DFT results

## monoclinic ordered Cs0.5K1.5CuP (space group Pm, no. 6)
HSE06 results
theoretical Eg^dir: 1.66 eV
theoretical Eg^SOC: 1.66 eV

## rhombohedral cadmium chromium protactinium oxide Cd4CrPaO8 (space group R3m, no. 160)
r²SCAN+U results
shortest Cr–O bond length: 1.96 Å
shortest Pa–O bond length: 2.06 Å
shortest Cd–O bond length: 2.14 Å

## monoclinic cerium silver scandium sulfide CeAg2Sc2S6 (space group C2/m, no. 12)
r²SCAN with spin–orbit coupling results
r²SCAN energy gap with spin-orbit interaction: 0.76 eV

## monoclinic SrCuAl intermetallic (space group C2/m, no. 12)
r2SCAN results
unsigned quadrupole coupling constant (QCC) of Cu: 31.4 MHz
highest-frequency Cu NQR line: 17.0 MHz
EFG tensor eigenvalue Vzz for Al: -2.65 ×10²¹ V/m²
asymmetry parameter of the electric field gradient at Al: 0.88
unsigned quadrupole coupling constant (QCC) of Al: 9.40 MHz
highest-frequency Al NQR line: 2.54 MHz

## hexagonal LaNi4Al6 intermetallic (space group P-6m2, no. 187)
r2SCAN results
unscreened Drude plasma energy: 4.36 eV
smallest principal value of unscreened ħω_p: 3.46 eV
ħω of the lowest plasmon: 15.44 eV
LSPR quality factor −ε′/ε″ (λ = 633 nm): 0.21
solar absorptance αs (opaque): 39 %
luminous transmittance T_lum for a 10 nm thin film: 27 %

## tetragonal NiPd3 intermetallic (space group I4/mmm, no. 139)
r2SCAN results
Re(ε) at 633 nm: -17
absorptive part ε2 of the complex permittivity for 633 nm light: 18

## monoclinic F4H6N2Si (space group P21/c, no. 14)
r²SCAN+rVV10 results
E above hull: 0.0 meV per atom
E_coh: 4.13 eV per atom
mass density: 2.06 g/cm³

## tetragonal La6MgGa intermetallic (space group I4/mmm, no. 139)
r2SCAN results
worst-axis ρ0λ: 70.5 ×10⁻¹⁶ Ω m²

## trigonal Br7Nb3Po (space group P3m1, no. 156)
r²SCAN with spin–orbit coupling results
energy separation of the spin-split valence bands: 49 meV
VB spin-splitting coefficient α: 0.22 eV Å
magnitude of the conduction-band spin splitting: 6 meV
spin-splitting strength α in the conduction band: 0.09 eV Å

## tetragonal Ti3CrMn4 intermetallic (space group P4/mmm, no. 123)
r2SCAN results
local magnetic moment on Cr: -2.89 μ_B

## cubic rubidium sodium cadmium fluoride Rb4NaCd3F12 (space group Im-3m, no. 229)
r2SCAN results
asymmetry parameter of the electric field gradient at Cd: 0.00

## triclinic C14H14BrNO (space group P-1, no. 2)
r²SCAN+rVV10 results
formation energy: -0.14 eV per atom